Calculated properties

orthorhombic CsCuSe$_{3}$Zr (Cmcm, orthorhombic), neutral Cu on the Se site (Cu$_{\mathrm{Se}}$) (4-fold site), pure-element reservoirs, 36-atom supercell by vdW-DF-cx (remark: doubtful: it includes the strain energy of another functional's geometry) -> formation energy 3.82 eV
orthorhombic AlF$_{5}$H$_{2}$K$_{2}$O (Cmcm, orthorhombic), Sn incorporated on the Al sublattice (Sn$_{\mathrm{Al}}$), 1 out of 4 by DFT-r2SCAN (remark: doubtful: differences from other cells or methods may come from unequal k-meshes, smearings or other settings) -> largest spin moment on one atom 0.245 μB